Simulation summary

HSE06 on r²SCAN geometries gives Si (Fd$\bar{3}$m) (stretched along [111] with all other stress components relaxed to a constant 8 GPa hydrostatic pressure, stress and strain in excess of their hydrostatic values) (remark: on a coarse k-mesh that may miss the band edges) a band gap (at r2SCAN's highest stress) of 0.00 eV.